Computed values

r²SCAN on r²SCAN+rVV10 geometries gives a surface Ru atom (bonded to 9 Ru, and to C of the adsorbate; 1.2 Å below the adsorbate-free surface's top heavy atom) beside intact adsorbed thiophene on (2×2)-O/Ru(0001) (0.25 ML, hcp hollow) (surface coverage 0.99 nm⁻²) (remark: partly dissociated, with a bond stretched by over 18%; a bond of the surface opens) a Bader charge of Ru (ground state) of 0.12 e and a Bader charge of Ru (with the core hole, counting its charge) of -0.20 e.
r²SCAN ΔSCF on r²SCAN+rVV10 geometries gives an N atom (bonded to 2 C and Zr; one of 2 alike) of intact adsorbed Zr(NMe2)4 on O(2×1)/Mo(110) with threefold-hollow adsorption at θ_O = 0.5 (surface coverage 0.89 nm⁻²) (remark: not checked against measurements; partly dissociated, with a bond stretched by over 18%) an initial-state part of the N 1s shift (relative to N bonded to 2 C and Zr in gaseous Zr(NMe2)4, after adding the adsorbate-free surface's work function) of 1.67 eV.
PBEsol ΔSCF on r²SCAN+rVV10 geometries predicts that a surface N atom (bonded to 2 H and Si, and to Hf of the adsorbate; donating an H bond to N; 0.1 Å above the adsorbate-free surface's top heavy atom; one of 3 alike) beside the adsorbed product of the step Hf-N-H* + BCl3 → Hf-N-BCl2* + HCl (earlier: HfCl4 binds at N-H and loses Cl as HCl, then NH3 replaces the grafted group's Cl with NH2, releasing HCl (three times)) on β-Si3N4 (0001) facet functionalized with NH2 at 6.0/nm² and NH at 6.0/nm² (surface coverage 0.67 nm⁻²) (remark: its lab check passed, but had no case like this; the product may have lower forms) has a core-level N 1s binding energy (from the vacuum level of the adsorbate-free surface, calibrated to one measured line) of 402.23 eV and a core-level N 1s binding-energy shift (relative to the substrate's own line) of 1.68 eV.
PBEsol ΔSCF on HSE06 geometries predicts that an N atom (bonded to 1 H at 1.01 Å and 3 Ga at 1.96 to 1.97 Å; bonded to the added H; 1.3 Å into the GaN from the interface at the N face (000-1) of GaN) at interstitial H (charge +1; 2.3 Å into the GaN from the interface at the N face (000-1) of GaN) in a stack of (0001) GaN capped with Al2O3 (remark: atoms' shifts narrowly missed their lab check; one small model of the interface; the glass has partly ordered) has a core-level N 1s binding-energy shift (relative to the mean line inside the GaN without the defect) of 0.77 eV, an initial-state part of the N 1s shift (relative to the mean line inside the GaN without the defect) of 0.35 eV and a final-state (screening) part of the N 1s shift (relative to the mean line inside the GaN without the defect) of 0.42 eV.
ωB97M-V//ωB97X-D3(BJ) predicts that the gas-phase dissociative ionization e⁻ + InEt2 → InEt⁺ + C2H5 + 2 e⁻ (remark: not checked against measurements) has a thermochemical threshold energy at 0 K of 7.88 eV.
LAK gives a vacancy on an O site in a stack of m-HfO2(001) with TiN(111) electrodes on both sides (2.1 Å from the outermost electrode layer at interface 1, site with 2 Hf + 1 Ti nearest neighbours, areal density 6.3×10¹³ cm⁻²) (remark: one site in one model) a number of Bader electrons that the electrode gains from the defect of -0.21.
transition-state theory on r²SCAN+rVV10 gives the reaction [C2H5O]* + RuCp2 → C5H5* + [C2H5O]Ru(C5H5) (RuCp2 = bis(cyclopentadienyl)ruthenium) at a full inhibitor layer of ethanol (bound by EtOH → C2H5O* + ½ H2; 4.7 per nm²) on clean Cu(111) (supercell area 1.48 nm², p_gas = 10 Pa) (remark: not checked against measurements; a lower path may exist; an inhibitor lifts off the surface, over an unknown barrier; from a constrained structure, not a true saddle; the true top may be higher; with estimated vibrations) a log10 of the prefactor of the reaction from the adsorbed state in s⁻¹ (250 °C) of 12.7 and a log10 of the rate constant of the reaction from the adsorbed state in s⁻¹ (250 °C) of -15.3.
LC-ωPBE-D3(BJ)/SMD//B3LYP-D4 predicts that the breaking of the silicon–silicon bond in Si(GeH3)(SiH3)(OH)-SiH3 (a molecular model of SiGe) by the OH⁻ ion in water (associative pathway, 3 additional explicit waters, etchant concentration 1 mol/L) (remark: this method missed its lab check; the change with temperature is unreliable) has a log10 of the Eyring rate per bond in s⁻¹ (80 °C, 1 mol/L of etchant) of 3.5.